Calculated properties

Q: What does SevenNet-0 (machine-learned potential) give for Ba₄SrCaN₂Bi₂ (No. 65)?
A: The V/N is 32.8 Å³ per atom.

Task: estimate the r2SCAN result for the silver aluminum lead telluride AgAlPbTe₄ (No. 82).
Answer: ρ 5.801 g cm⁻³, average nearest-neighbor distance 2.697 Å, lattice parameter along the a axis 6.369 Å, unit-cell edge length c 12.03 Å and average distance from the Pb site to its 4 nearest neighbors 2.895 Å